First-principles data

A (010)-oriented surface of Sc4BBrCl4 (C2/m, #12) (7.1 Å thin film) was studied in PET-OMAD-S (machine-learned potential), where its E_surf equals 0.9 J/m².
Within r²SCAN, a (110)-oriented surface of RuWO5 (Amm2, #38) (5.4 Å thin film) is found to have an E_surf of 0.6 J/m².
Within WC, the (010) surface of ZrRuIn (Cmcm) (11.8 Å film) (remark: doubtful: it includes the strain energy of another functional's geometry) is found to have an E_surf of 1.0 J/m².
Within r²SCAN, a (101)-oriented surface of CaLa2Cu2O6 (I4/mmm, #139) (7.4 Å thin film) is found to have an E_surf of 1.1 J/m².